DFT results

formula	symmetry	theory	net magnetic moment [μB/atom]
intermetallic TaNbFe	I4mm, #107	DFT (r2SCAN)	0.3